Computed values

[DFT (PBEsol)] Br2 Cl4 Hf1 Rb2 [I4/mmm, #139]: computed energy gap = 3.53 eV
[HSE06 hybrid DFT] Lu4Te5S [Pm]: computed energy gap = 1.50 eV
[HSE06 hybrid DFT] ordered In0.25Al0.25Ga0.5As [Cm, #8]: computed energy gap = 1.26 eV
[DFT (PBEsol)] N1 Ti1 Zr2 [Immm, #71], keeping the HfZr2N lattice: computed energy gap = 0.00 eV
[PBEsol+DMFT] Mo1 Zn1 [P2_1/m, #11]: computed energy gap = 0.00 eV
[DFT-LDA] Al1 Ga1 Sc1 [P6_3/mmc, #194], keeping the MgScGa lattice: computed energy gap = 0.00 eV
[SG4] Mg2 O6 Sb1 Y1 [R3, #146]: computed energy gap = 3.45 eV
[HSEsol] MoW3 [Immm], +1% biaxial strain in the (010) plane: computed energy gap = 0.00 eV
[HSE06 hybrid DFT] Br1 Cl1 Pb1 [P3m1, #156]: computed energy gap = 3.47 eV
[N12-SX] S2 Se3 Te1 Zn6 [P1, #1]: computed energy gap = 2.54 eV
[DD-r2SCANH] strontium trisulfide [P-42_1m, #113]: computed energy gap = 2.95 eV
[HSE12] In1 Sb1 Se2 Te1 [Cm, #8]: computed energy gap = 0.47 eV
[GLLB-SC] CaPbF6 [Fm-3m], at 4 GPa (remark: doubtful: the k-points may have missed a band edge, or a crossing of bands): computed energy gap = 7.54 eV
[PBEsol0] ordered TiSnTe1.5S0.5Se2 [P1, #1], [010], [001] shear strain component = +2.4%: computed energy gap = 1.56 eV
[HSE06 hybrid DFT] MgPtNiZn [I-4m2]: computed energy gap = 0.00 eV
[PBEsol+DMFT] Ca1 Ni1 P2 Pd1 [I-4m2, #119], +3.6% strain applied along the [001] axis: computed energy gap = 0.00 eV
[HSE06 hybrid DFT] O5 S1 W2 [P4mm, #99], under biaxial strain of +1.5% in the (110) plane: computed energy gap = 1.67 eV
[mBEEF] Nb5Mo3 [P4/mmm], at 4.5 GPa: computed energy gap = 0.00 eV
[LDA (VWN)] ZrTaC [R3m]: computed energy gap = 0.00 eV
[r2SCAN+SOC] Ag1 Ba1 Si1 [P6_3/mmc, #194]: computed energy gap = 0.00 eV
[HSE12] Ge2 Sn1 [P-3m1, #164], under biaxial strain of -0.5% in the (0001) plane: computed energy gap = 0.00 eV
[HSE06 hybrid DFT] Cd1 Hg4 Mg2 S7 [R3m, #160], under biaxial strain of +1% in the (0001) plane: computed energy gap = 1.08 eV
[GW (G₀W₀@r2SCAN)] ordered Cs0.5Rb0.5HBr2 [I422, #97]: computed energy gap = 7.02 eV
[r2SCAN meta-GGA] ordered La3Zn2Al0.5Ga0.5 [I4/mmm, #139]: computed energy gap = 0.00 eV